Computed values

Calculations on K₄InBr₂Cl₃ in C2/m with LDA (VWN) (remark: doubtful: it includes the strain energy of another functional's geometry) yield an energy of mixing from K4InBr5 and K4InCl5 in the I4/m structure of 6.507 meV/atom.